Simulation summary

compound  symmetry  case  theory  remark  result
ordered Cs0.5Na0.5F  Pnma, #62  interstitial hydrogen atom  the study of a defect in HSE06 (on r2SCAN+rVV10's structures)  -  H_i donor depth below the CBM, calculated with the HSE06 hybrid functional 2.29 eV; acceptor transition level of the defect above the valence band maximum (HSE06) 5.70 eV; depth of the deepest CTL from the closest band edge (HSE06 hybrid functional) 2.29 eV
NaSrSmO3  Imm2, #44  interstitial hydrogen atom  the study of a defect in HSE06 (with r2SCAN's lattice and size correction)  4f levels left out  H_i donor depth below the CBM, calculated with the HSE06 hybrid functional 1.41 eV; acceptor transition level of the defect above the valence band maximum (HSE06) 3.66 eV; depth of the deepest CTL from the closest band edge (HSE06 hybrid functional) 1.41 eV; HSE06 ΔE_form(H_i, q = +1) at the top of the valence band with the chemical potential taken from H2 gas -1.94 eV
KInO2  R-3m  interstitial H  a hydrogen-like model (on r2SCAN+rVV10's band mass)  a hydrogen-like estimate  H_i donor depth below the CBM, calculated with the HSE06 hybrid functional 0.05 eV; depth of the deepest CTL from the closest band edge (HSE06 hybrid functional) 0.05 eV
wulfenite (PbMoO4)  -  interstitial hydrogen atom  the study of a defect in HSE06 (with r2SCAN+rVV10's lattice and size correction)  -  H_i donor depth below the CBM, calculated with the HSE06 hybrid functional 0.95 eV; acceptor transition level of the defect above the valence band maximum (HSE06) 3.47 eV; depth of the deepest CTL from the closest band edge (HSE06 hybrid functional) 0.95 eV; HSE06 ΔE_form(H_i, q = +1) at the top of the valence band with the chemical potential taken from H2 gas -1.26 eV
Zn3WN4  Pmn2_1, #31  interstitial hydrogen atom  the study of a defect in HSE06 (with r2SCAN+rVV10's lattice and size correction)  -  H_i donor depth below the CBM, calculated with the HSE06 hybrid functional 1.24 eV; acceptor transition level of the defect above the valence band maximum (HSE06) 2.72 eV; depth of the deepest CTL from the closest band edge (HSE06 hybrid functional) 1.24 eV; HSE06 ΔE_form(H_i, q = +1) at the top of the valence band with the chemical potential taken from H2 gas -0.44 eV
YGaF6  R-3, #148  interstitial hydrogen atom  the study of a defect in HSE06 (on r2SCAN+rVV10's structures)  -  H_i donor depth below the CBM, calculated with the HSE06 hybrid functional 2.88 eV; acceptor transition level of the defect above the valence band maximum (HSE06) 6.43 eV; depth of the deepest CTL from the closest band edge (HSE06 hybrid functional) 2.88 eV
Sr3Sn2O7  Cmc21  interstitial H  the study of a defect in HSE06 (on r2SCAN's structures)  -  H_i donor depth below the CBM, calculated with the HSE06 hybrid functional 0.32 eV; acceptor transition level of the defect above the valence band maximum (HSE06) 3.79 eV; depth of the deepest CTL from the closest band edge (HSE06 hybrid functional) 0.32 eV
LaInTi2Sb2O12  P2/c, #13  interstitial hydrogen atom  the study of a defect in HSE06 (on r2SCAN's structures)  -  H_i donor depth below the CBM, calculated with the HSE06 hybrid functional 0.56 eV; depth of the deepest CTL from the closest band edge (HSE06 hybrid functional) 0.56 eV